Simulation summary

trirutile Ta$_2$VO$_6$, Ti$_{Ta}$ defect, 1 in every 8 substituted by hybrid DFT (HSE06) (remark: not the ground state) → computed gap between filled and empty levels 0.000 eV, net spin moment of the cell 11 μB, largest spin moment on one atom 2.224 μB
AsSBr [P2$_1$/m], Zn$_{As}$ defect, 1 in every 8 substituted by DFT (LDA) (remark: doubtful: it includes the strain energy of another functional's geometry) → substitution energy -0.37 eV
Sc$_2$ZrN$_3$ (10-10) [P-3m1], 11.0 Å slab by DFT-PBEsol → computed band gap 0.00 eV
MgZr$_2$Ti [P4/mmm] by MACE-MPA-0 (machine-learned potential) → elastic constant C44 63.66 GPa, Poisson's ratio (Hill average) 0.302, longitudinal speed of sound in a polycrystal 4.988 km/s, transverse speed of sound in a polycrystal 2.658 km/s, elastic Debye temperature 317.9 K
NaMgCuF$_6$ (11-20) [P312], 7.7 Å slab by DFT-PBEsol → net moment 0.07 μB/atom
Sn$_4$GeSi$_3$ [R3m], neutral V$_{Si}$ defect (next to 3 Si and 1 Sn), supercell size: 32 atoms by hybrid DFT (HSE06) (remark: doubtful: the average over energy may be far from the value at the Fermi level itself, and can even change the other way) → density of states within about 0.4 eV of the Fermi level 0.212 states/eV per atom
Mo$_4$SSe$_2$Te$_5$ [Cm] by SCAN → computed widest gap near the Fermi level 0.805 eV, computed gap between filled and empty levels 0.805 eV
La$_2$SnPbO$_2$ [P4mm] by r2SCAN+rVV10 (remark: doubtful) → density of states within about 0.4 eV of the Fermi level 0.235 states/eV per atom